Computed values

* scission of Al(CH3)ClF* into AlClF* and CH3* on Al-terminated ZrAl3 (110) in the D0₂₃ (ZrAl3-type) structure: harmonic transition-state theory on r²SCAN+rVV10//rev-vdW-DF2 (remark: the same calculation in rev-vdW-DF2 missed its lab check on barriers) log10 of the forward rate coefficient in s⁻¹ at 200 °C 8.5, log10 of the forward rate coefficient in s⁻¹ at 300 °C 9.3, log10 of the forward rate coefficient in s⁻¹ at 400 °C 9.8, log10 of the reverse rate coefficient in s⁻¹ per surface site at 300 °C, for unit coverages of the reacting species 12.9, common logarithm of the reaction probability per molecule striking the surface from the gas at 300 °C 0.0
* glassy SiO_x at x = 1.5 (Si44O66 structural model), reaction Si-O + NH3 → Si-NH2 + H-O of one molecule with one Si-O bond, attack at the Si of one SiO4 unit, 1.63 Å bond picked for low final-state energy, leaving O shared by 2 Si with a bridging angle of 153°: rev-vdW-DF2 on r²SCAN+rVV10 geometries (remark: not checked against measurements; the glass is a bond-switching model) pre-reactive complex energy relative to the separated reactants (free molecule and empty glass) -0.30 eV
* wurtzite aluminium nitride (P63mc, no. 186), Hf_Al-O_N associate, charge -1, spin 1/2, about Cs symmetry, nucleus: Al with 3 N at 1.94 to 1.96 Å, 2.7 Å from the atom with the most spin: HSE06 hybrid DFT ²⁷Al quadrupolar coupling constant -10.9 MHz, η_Q 0.37, net spin within the atom's Voronoi cell 0.110 electrons, s-orbital spin population in the atom's PAW sphere -0.010 electrons, l = 1 component of the spin population in the atom's PAW sphere 0.005 electrons, d-orbital spin population in the atom's PAW sphere 0.014 electrons
* (Si, Ce) co-doped monoclinic Hf0.5Zr0.5O2 (P21/c) with 3.12% Si and 3.12% Ce on the cation sites, fully relaxed, single Hf15Zr15SiCeO64 SQS: r²SCAN+rVV10 effective CN of Si 4.0, average bond length of Si 1.672 Å, effective CN of Hf 6.6, average bond length of Hf 2.127 Å, effective CN of Zr 6.6, average bond length of Zr 2.134 Å
* CoSi2 (Fm-3m), fluorite-type structure, in shear on (110) along [001], other stresses relaxed: r2SCAN meta-GGA (remark: the structure may change to another form before the highest stress; past the first instability in r2SCAN) bond length d of the most stretched Si–Si pair at a shear strain of 28% 3.119 Å, bond length d of the most stretched Si–Si pair at a shear strain of 31.5% 3.177 Å, bond length d of the most stretched Si–Si pair at a shear strain of 35% 3.247 Å, bond length d of the most stretched Si–Si pair at a shear strain of 38.5% 3.339 Å, bond length d of the most stretched Si–Si pair at a shear strain of 42% 3.894 Å
* single Mg adatom on the bare wurtzite ZnO(10-10) surface: transition-state theory on r²SCAN+rVV10 (remark: this method missed its lab check on barriers; the adatom is metastable, as it's lower once it enters or rearranges the surface) Γ_hop per path in the easiest direction at 25 °C 7.9e+08 s⁻¹, Γ_hop per path in the easiest direction at 100 °C 4.7e+09 s⁻¹, Γ_hop per path in the easiest direction at 250 °C 3.6e+10 s⁻¹, Γ_hop per path in the easiest direction at 400 °C 1.1e+11 s⁻¹
* reaction of Sn(N(CH3)2)4 with Si2H6 in the gas phase to give SnH(N(CH3)2)3 and CH3N(CH3)SiH2SiH3: transition-state theory with Eckart tunneling on PBE0-D3(BJ)//ωB97X-D3(BJ) (remark: not checked against measurements) base-10 logarithm of the limiting high-pressure rate constant k_∞ in cm³ molecule⁻¹ s⁻¹ at 100 °C -18.9, base-10 logarithm of the limiting high-pressure rate constant k_∞ in cm³ molecule⁻¹ s⁻¹ at 200 °C -18.1, base-10 logarithm of the limiting high-pressure rate constant k_∞ in cm³ molecule⁻¹ s⁻¹ at 300 °C -17.5, base-10 logarithm of the limiting high-pressure rate constant k_∞ in cm³ molecule⁻¹ s⁻¹ at 400 °C -17.1
* ordered Hf0.5Zr0.5O2 (Pc, no. 7), C_O-La_Zr associate, ordered alloy, lowest-energy configuration for each charge state: r2SCAN meta-GGA (remark: the supercell may bias an open shell's anisotropy; not checked against measurements) rate of change of formation energy with (001) in-plane biaxial tensile strain at charge 0 -232 meV/%, strain derivative of the defect formation energy under uniaxial tension along [100], charge state 0 -91 meV/%